With PET-MAD-S 1.6 (machine-learned potential), we obtain for AuAgPt2 [P2/m] (-1% isotropic strain within the (001) plane) a strain-induced change in total energy of 3.318 meV/atom and a direction-averaged in-plane stress σip (positive for tension) of -3.473 GPa.
Calculations on Cd2AgSc [Fm-3m] (+1.6% isotropic strain within the (111) plane) with SevenNet-l3i5 (machine-learned potential) yield a strain-induced change in total energy of 3.509 meV/atom and a direction-averaged in-plane stress σip (positive for tension) of 1.711 GPa.
Calculations on BSi2As [I-42d] (+1.5% isotropic strain within the (001) plane) with PBEsol yield a strain-induced change in total energy of 4.546 meV/atom and a direction-averaged in-plane stress σip (positive for tension) of 3.043 GPa.
Calculations on AlInN2 [P3m1] (-0.5% isotropic strain within the (11-20) plane) with PET-MAD-S 1.6 (machine-learned potential) yield a strain-induced change in total energy of 0.635 meV/atom and a direction-averaged in-plane stress σip (positive for tension) of -1.627 GPa.